First-principles data

formula  space group  theory  result
In3Ga7  C2/m  r²SCAN  resistivity times mean free path along worst axis 12.7 ×10⁻¹⁶ Ω m²
Na3Ni2PtO6  C2/m  r²SCAN+U  resistivity times mean free path along worst axis 56.0 ×10⁻¹⁶ Ω m²; spin polarisation of current 100 %
TaCoIrPt  Pmmm  r²SCAN  resistivity times mean free path along worst axis 52.0 ×10⁻¹⁶ Ω m²
Sr<sub>2</sub>NiSb<sub>2</sub>  C2/m  r²SCAN+rVV10  resistivity times mean free path along worst axis 144 ×10⁻¹⁶ Ω m²